Computed values

crystal  space group  functional  magnetic moment [μB per atom]
Cu2CoO4  Fd-3m  r2SCAN+U  0.14
CoFe3Zr2  P6_3/mmc  DFT-r2SCAN  1.21